oxygen vacancy in amorphous In–Ga–Zn–O (In:Ga:Zn = 4:2:3), 168-atom sample no. 1, Fermi level at the conduction band minimum, against ½O2 | r2SCAN (remark: a learned potential made the glass; not checked against measurements) | ΔEf(min) + ΔEm(long-range) for charge state +2 3.35 eV